Calculated properties

According to LAK on r2SCAN geometries, an O atom (bonded to 1 Ga and 3 Zn; 2.67 Å from the defect) at an O vacancy holding one H (charge -1; as H on metal; the missing O was bonded to 1 In, 1 Ga and 1 Zn; nearest metals Ga at 1.8 Å, Zn at 2.1 Å, In at 2.6 Å, Zn at 2.7 Å and Zn at 3.3 Å) in amorphous form of InGaZnO4 (remark: such values missed their lab check; a learned potential made the glass; it may ionize in a larger cell; metals trap two of the electrons, and in HSE06 such forms are almost never as stable as charge +1; includes a lasting rearrangement of the glass; the sign means little, as η is near 1) has a quadrupole coupling C_Q of ¹⁷O of 2.27 MHz.